{"formula": "MoCuO₃F₂", "sg": "P2₁/m", "case": "300 K", "xc": "r2SCAN", "median speed of heat-carrying phonons along the lowest-κ direction [km/s]": 1.6, "median relaxation time of heat-carrying phonons along the lowest-κ direction [ps]": 1.2}
{"formula": "Cu₂CaO₄", "sg": "Pmna", "case": "600 K", "xc": "r2SCAN", "median speed of heat-carrying phonons along the lowest-κ direction [km/s]": 2.1, "median relaxation time of heat-carrying phonons along the lowest-κ direction [ps]": 6.0}
{"formula": "Bi₂OS₂", "sg": "P4/nmm", "case": "300 K", "xc": "r2SCAN+rVV10", "v_median of heat carriers along the axis of largest κ [km/s]": 1.8, "median lifetime of heat-carrying phonons along the direction of highest thermal conductivity [ps]": 3.8}
{"formula": "TlYbS2", "sg": "R-3m", "case": "at 300 K", "xc": "r2SCAN", "v_median of heat carriers along the axis of largest κ [km/s]": 1.3, "median lifetime of heat-carrying phonons along the direction of highest thermal conductivity [ps]": 6.2}
{"formula": "NdCrS3", "sg": "Pnma", "case": "at 300 K", "xc": "r2SCAN", "median speed of heat-carrying phonons along the lowest-κ direction [km/s]": 2.1, "median relaxation time of heat-carrying phonons along the lowest-κ direction [ps]": 15}
{"formula": "Au₃BiO₆", "sg": "C2/m", "case": "600 K", "xc": "r2SCAN", "median speed of heat-carrying phonons along the lowest-κ direction [km/s]": 1.1, "median relaxation time of heat-carrying phonons along the lowest-κ direction [ps]": 2.5}
{"formula": "RuO₅P", "sg": "C2/c", "case": "600 K", "xc": "r2SCAN", "v_median of heat carriers along the axis of largest κ [km/s]": 3.3, "median lifetime of heat-carrying phonons along the direction of highest thermal conductivity [ps]": 1.8}
{"formula": "CuSeO₄", "sg": "P2₁/m", "case": "300 K", "xc": "r2SCAN", "median speed of heat-carrying phonons along the lowest-κ direction [km/s]": 1.8, "median relaxation time of heat-carrying phonons along the lowest-κ direction [ps]": 5.1}
{"formula": "AlGeS", "sg": "R3̄m", "case": "600 K", "xc": "r2SCAN+rVV10", "median speed of heat-carrying phonons along the lowest-κ direction [km/s]": 1.7, "median relaxation time of heat-carrying phonons along the lowest-κ direction [ps]": 71}
{"formula": "UAgTlSe₃", "sg": "Cmcm", "case": "300 K", "xc": "r2SCAN+rVV10", "median speed of heat-carrying phonons along the lowest-κ direction [km/s]": 0.90, "median relaxation time of heat-carrying phonons along the lowest-κ direction [ps]": 9.3}
{"formula": "SrGeTeO6", "sg": "P312", "case": "at 300 K", "xc": "r2SCAN", "v_median of heat carriers along the axis of largest κ [km/s]": 2.5, "median lifetime of heat-carrying phonons along the direction of highest thermal conductivity [ps]": 12}
{"formula": "ULaO₂Cl₂", "sg": "P4mm", "case": "300 K", "xc": "r2SCAN+U", "median speed of heat-carrying phonons along the lowest-κ direction [km/s]": 1.6, "median relaxation time of heat-carrying phonons along the lowest-κ direction [ps]": 11}
{"formula": "Zn₂Sr₂O₂TeSe", "sg": "P3m1", "case": "300 K", "xc": "r2SCAN", "median speed of heat-carrying phonons along the lowest-κ direction [km/s]": 1.8, "median relaxation time of heat-carrying phonons along the lowest-κ direction [ps]": 16}
{"formula": "Pd₃Ta₂S₈", "sg": "Pbam", "case": "600 K", "xc": "r2SCAN", "v_median of heat carriers along the axis of largest κ [km/s]": 2.3, "median lifetime of heat-carrying phonons along the direction of highest thermal conductivity [ps]": 12}
{"formula": "VCrS₄", "sg": "P6̄m2", "case": "600 K", "xc": "r2SCAN+rVV10", "v_median of heat carriers along the axis of largest κ [km/s]": 3.3, "median lifetime of heat-carrying phonons along the direction of highest thermal conductivity [ps]": 8.0}
{"formula": "hexagonal In₂ZnS₄", "sg": "P3̄m1", "case": "300 K", "xc": "r2SCAN+rVV10", "median speed of heat-carrying phonons along the lowest-κ direction [km/s]": 1.7, "median relaxation time of heat-carrying phonons along the lowest-κ direction [ps]": 54}